SrCo2As2(001) surface (I4/mmm, tetragonal), top layer half a plane of Sr, then As | r²SCAN | electron work function 1.61 eV
B2 ThTe(111) surface, top layer Th, then Te | r2SCAN+rVV10 | electron work function 2.82 eV
Mo3MnGa2C2(10-11) surface (P3m1, trigonal), top layer Ga, then Mo and C | r²SCAN | electron work function 4.31 eV
Ag2AlF6(010) surface (P2_1/c, monoclinic), top layer half a plane of F, then F, F, Ag, Al, Ag, F, F, 2 F and F | r²SCAN | electron work function 7.37 eV
ZnFeSnO4(011) surface (Imma, orthorhombic), top layer Zn, then 3 O | r²SCAN | electron work function 4.51 eV
GdTe2(100) surface (P4/nmm, tetragonal), top layer GdTe2, then GdTe2 | r2SCAN+rVV10 | electron work function 5.33 eV
rock-salt LaSe (Fm-3m), (110) surface, ending in half a plane of LaSe over LaSe | r2SCAN+rVV10 | electron work function 2.34 eV
BaMg3Ge2(100) surface (C2/m, monoclinic), top layer Mg, then Ge and BaMg | r²SCAN | electron work function 2.99 eV